Simulation summary

With HSE06 ΔSCF on r2SCAN+rVV10 geometries, we obtain for an O atom (in a molecule with no bond to the surface; bonded to C; accepting an H bond from N) of intact adsorbed EtCOOH on (0001)-oriented β-Si3N4 with surface concentrations of 6.0 × 10¹⁴ NH2/cm² and 6.0 × 10¹⁴ NH/cm² (coverage 0.67 per nm²) (remark: not checked against measurements) a ΔEB(O 1s) relative to gaseous CH3CH2COOH, O bonded to C of -2.39 eV.
Calculations on cleavage through a sheet of V on Ta sites in the (10-10) plane of TaN (P-6m2) (WC-type structure, 2.95 V per nm² or 1 per 4 primitive cells of the plane, neutral cell, cut between atomic planes 1.70 Å apart, with N outermost on one side and Ta on the other, with V on the relaxed surface after cleaving) with DFT-r2SCAN (remark: r2SCAN probably overstates the clean faces' magnetism; the clean faces are a reconstruction, which may need heat to form) yield an electron work function (of the face with V, on the side cut with Ta outermost) of 3.91 eV.
Calculations on a pair made of a substitutional carbon impurity at the boron site and a substitutional sulfur impurity at the nitrogen site in c-BN (in its lowest form at each charge) with DFT-HSE06 (remark: the pair may not be bound; not checked against measurements) yield an isotropic elastic dipole in charge state +2 with the Fermi level at the VBM (positive for lattice expansion) of 20.9 eV.
With DFT-r2SCAN, we obtain for InAlP2 (P-4m2) with a substitutional Zn concentration of 3.4×10²⁰/cm³ (3.12% of Al lattice sites) (ordered alloy, periodic array of neutral dopants, at the undoped r2SCAN lattice, no spin-orbit coupling) (remark: not checked against measurements) an EV − EF of 0.142 eV and a depth of EF below the CB edge of 2.038 eV.
With ωB97M-V/SMD//B3LYP-D4, we obtain for the aqueous cleavage of the Si-O bond of Si-OH at a corner of the cage Si4O6, whose other corners bear H (a cluster model of SiO2) by acid hydrolysis with H3O⁺ (3 further explicit waters, etchant at 1 mol/L, associative path) (remark: this method missed its lab check; probably too high, as the hydronium must stay beside the bond) a ΔG‡ at 25 °C (maximum rise in G from the reactants or any prior minimum) of 74.4 kJ/mol, a decadic logarithm of the Eyring–Polanyi rate per bond in s⁻¹ at 25 °C with etchant at 1 mol dm⁻³ of -0.2 and a log_10 of the per-bond second-order Eyring rate constant (M⁻¹ s⁻¹) at 25 °C in the dilute limit of -0.2.
With r2SCAN on HSE06 geometries, we obtain for Mg on Zr's site next to a vacancy of O in monoclinic ZrO2 (P21/c) (charge -1, spin 1/2, on the O site with 3 Zr at a mean 2.09 Å, about C1 symmetry, nucleus: O with 2 Zr at 2.00 to 2.03 Å and 1 Mg at 2.13 Å, 3.62 Å from the atom with the most spin) an oxygen-17 quadrupole coupling constant (QCC) of 0.99 MHz and a net unpaired spin inside the atomic Voronoi polyhedron of 0.028 electrons.
With HISS, we obtain for an ordinary Si–Si bond with additional F in the vicinity of the interface of SiO2 with (001) silicon (model 2) (1.9 Å into the Si from interface 1) (remark: one site in one model; shallow levels aren't counted; the passivant doesn't stay bonded at the defect; the defect moves or rebonds away from this site; its rebonding leaves an atom further out short of a bond) an energetically favored charge state with EF at the VBM of silicon of 1 e and a stable charge q with the Fermi energy at the bottom of the Si conduction band of -1 e.
Calculations on the gas-phase protolysis Sn(N(CH3)2)4 + N2H4 → Sn(N(CH3)2)3(NH2NH) + HN(CH3)2 with PBE0-D3(BJ)//ωB97X-D3(BJ) (remark: the same calculation in ωB97M-V missed its lab check on activation energies) yield an activation enthalpy at 298 K relative to the separated reactants on the singlet surface of 21.4 kJ/mol.
With r2SCAN+rVV10, we obtain for the reaction CaCl2(NH3)* + 2 H* (on O) → Ca vacancy holding 2 H + CaCl2(NH3)(g) at a top Ca atom (originally bonded to 5 O) on (100)-oriented CaO with a clean surface (1.37 nm² cell) (remark: not checked against measurements; a state may be metastable) a desorption energy of the etching product of 3.68 eV.
Calculations on a Si atom (bonded to 3 C and Cl) of intact adsorbed SiMe3Cl on clean anatase-TiO2(101) slab (coverage 0.86 per nm²) with PBEsol ΔSCF on r2SCAN+rVV10 geometries (remark: not checked against measurements; at best metastable, as a reacted form is lower) yield a Si 2p3/2 core-level shift with respect to Si bound to 3 C and Cl in gaseous trimethylchlorosilane of -0.19 eV.
Calculations on In on Ga's site next to Si on Ga's site in wurtzite GaN (P63mc) (charge +1, C1 symmetry, local vibrational mode: the 2nd highest of 7, mainly a stretch of N-Si) with RPBE at r2SCAN's lattice yield a mode frequency (harmonic) of 789 1/cm.
Calculations on P on Si's site next to interstitial H in 4H-SiC (P63mc) (on the hexagonal site of Si, net spin 1 μB at charge +1 and 0 μB at charge 0, in a metastable form at charge +1) with DFT-r2SCAN (remark: one charge is never the lowest (negative U); such barriers missed their lab check, and real ones can be far lower) yield a classical electron capture barrier at charge +1 from the configuration coordinate diagram of 1.89 eV and a classical barrier to hole trapping by the defect in charge state 0, from configuration-coordinate curves of 0.07 eV.
With HSE06 on r2SCAN geometries, we obtain for an O atom (neighbours Ga at 1.85 Å (which has 4 O), Ga at 1.86 Å (3 O), Zn at 1.99 Å (5 O); 2.97 Å from the defect) at an O vacancy holding one H (charge 0; as H on metal; the missing O was bonded to 1 Ga and 2 Zn; nearest metals Zn at 1.7 Å, Ga at 1.8 Å, Zn at 2.1 Å, Zn at 3.1 Å and Zn at 3.2 Å) in amorphous In-Ga-Zn-O (In:Ga:Zn = 1:1:4) (remark: a learned potential made the glass; it may ionize in a larger cell; this form is never the stable one in HSE06) a s-like net spin within the atom's PAW radius of 0.006 electrons and a p-orbital spin population in the atom's PAW sphere of 0.039 electrons.
With LAK on r2SCAN geometries, we obtain for an O atom (bonded to 1 In, 1 Ga and 2 Zn; 3.52 Å from the defect) (the lower in coupling of 2 such) at interstitial H (charge +1; as a hydroxyl; nearest metals Ga at 2.4 Å, Ga at 2.5 Å, Zn at 2.8 Å, In at 3.4 Å and Zn at 3.5 Å) in amorphous In-Ga-Zn-O (In:Ga:Zn = 1:3:6) (remark: such values missed their lab check; a learned potential made the glass) a ¹⁷O quadrupole coupling constant (C_Q) of -4.11 MHz.
With LAK ΔSCF on r2SCAN geometries, we obtain for a Ga atom (with a share of the trapped electrons; neighbours O at 1.87, 1.88 and 1.91 Å; nearest metal Ga at 2.70 Å; 1.58 Å from the defect) at an O vacancy (charge 0; the missing O was bonded to 1 In and 2 Ga; nearest metals Ga at 1.5 Å, Ga at 1.6 Å, In at 2.3 Å, Zn at 2.9 Å and Zn at 2.9 Å) in amorphous In-Ga-Zn-O (In:Ga:Zn = 1:2:1) (remark: not checked against measurements; a learned potential made the glass) a core-electron binding energy shift ΔCEBE of Ga 2p from the Ga mean in the defect-free film of -0.69 eV.
Calculations on an In atom (bonded to 5 O; 3.90 Å from the defect) at an O vacancy (charge +2; the missing O was bonded to 2 In and 1 Zn; nearest metals Zn at 2.1 Å, In at 2.5 Å, In at 2.5 Å, Zn at 2.6 Å and In at 3.4 Å) in a-InZnO (In:Zn = 5:1) with DFT-r2SCAN (remark: such values missed their lab check, which had only other elements; a learned potential made the glass) yield a C_Q (e²qQ/h) of ¹¹⁵In of 248 MHz and an EFG asymmetry parameter η of 0.74.